Calculated properties

monoclinic B2Ni3Ru (C2/m, no. 12), 99Ru Mössbauer resonance / r2SCAN meta-GGA / Ru IS vs. Ru metal -0.33 mm/s / signed quadrupole coupling constant (QCC) of Ru -0.16 mm/s / principal component of the electric field gradient at the ruthenium site -2.05 ×10²¹ V/m² / asymmetry parameter η of the Ru EFG tensor 0.73
trigonal HfRu3Sc2 (P-3m1, no. 164) / r2SCAN meta-GGA / bare intraband plasma frequency ħω_p 5.94 eV / minimum unscreened plasma energy over polarizations 5.83 eV / lowest plasmon energy 11.57 eV / solar absorptance of an opaque sample 43 % / visible light transmission (VLT) through a 10 nm film 27 % / hyperbolic window width 0.00 eV
orthorhombic BaNiSi2 (Pmmn, no. 59) / r2SCAN meta-GGA / DOS at E_F 0.40 per eV per atom
triclinic CaCl8Fe2Na (P-1, no. 2) / r2SCAN+U+rVV10 / m* of holes at 2° from the c-axis 14 m_0 / hole effective mass m_h* at 5° from [010] 47 m_0
orthorhombic RhSc2Zr (Imm2, no. 44) / r2SCAN meta-GGA / imaginary part of the dielectric constant due to interband transitions at 3 eV 12 / imaginary part of the dielectric constant due to interband transitions at 5 eV 9.0
monoclinic Au3FePd6 (P21/m, no. 11) / r2SCAN meta-GGA / DOS at E_F 0.54 per eV per atom
monoclinic Au4PdTa (C2/m, no. 12) / r2SCAN meta-GGA / imaginary part of the dielectric constant due to interband transitions at 3 eV 17 / imaginary part of the dielectric constant due to interband transitions at 5 eV 11
orthorhombic Au7ScZn5 (Imm2, no. 44) / r2SCAN meta-GGA / imaginary part of the dielectric constant due to interband transitions at 3 eV 11 / imaginary part of the dielectric constant due to interband transitions at 5 eV 4.9